First-principles data

With PBE, we obtain for rock-salt AgCl (Fm-3m) an electron band mass of 0.28 m_e. Experiment gives it an electron mass of 0.43 m_e. With RPBE, we obtain for BiScO3 (R3c) an electron band mass of 0.73 m_e. Calculations on ordered ZnTe0.25Se0.25S0.5 (Cm, #8) (1/1 superlattice) with GLLB-SC yield an electron band mass of 0.16 m_e. With r2SCAN, we obtain for Mg$_{2}$Zn$_{2}$S$_{3}$Se (Cm, No. 8) (superlattice with 2/2 periodicity) an electron band mass of 0.22 m_e.